First-principles data

- NiSi₂P₃ (#9): r2SCAN meta-GGA theoretical density 3.35 g/cm^3, atomisation energy per atom 4.32 eV per atom, electronic DOS g(EF) 0.386 per eV per atom
- BaAl₄O₇ (#163): r2SCAN+rVV10 theoretical density 4.30 g/cm^3, decomposition energy (negative if stable) 7 meV atom⁻¹, atomisation energy per atom 6.46 eV per atom
- CuSiP₂ (#122): r2SCAN meta-GGA theoretical density 3.60 g/cm^3, atomisation energy per atom 4.01 eV per atom, electronic DOS g(EF) 0.596 per eV per atom
- SrBi₃ (#139): r2SCAN meta-GGA theoretical density 9.10 g/cm^3, decomposition energy (negative if stable) 83 meV atom⁻¹, atomisation energy per atom 2.61 eV per atom, electronic DOS g(EF) 0.53 per eV per atom